Calculated properties

1. CoSb2O6 (P-31m), (10-10) surface, 9.0 Å film: r2SCAN (remark: not the ground state) surface energy 2.27 J/m^2